CsY₂TlSe₄ (P6̄m2)
functional: HSE06
atomic volume: 31 Å³ per atom

rock-salt CaO (Fm-3m)
functional: DD-RSH-CAM
median optical transition energy: 12.78 eV

VPt₂S₆ (P3̄m1), at 2 GPa
functional: OFR2
net spin moment: 0.1 μB/atom

RbBi₂NbSe₆ (C2/m)
functional: r2SCAN
remark: doubtful: it includes the strain energy of another functional's geometry
formation energy: -0.6 eV/atom